Calculations on orthorhombic Ag2 La2 Pd1 (space group #38) with r2SCAN yield a L* of 74, an a* (CIELAB colour) of 5, a CIELAB b* of 7 and a CIELAB chroma C* of 9. With r2SCAN, we obtain for LaRhBi (space group P-62m) an absorption cross section per unit volume of a small sphere in water from 400 to 700 nm of 9.8 μm²/μm³ and an absorption cross section per unit volume of a small sphere in water from 700 to 1350 nm of 4.0 μm²/μm³.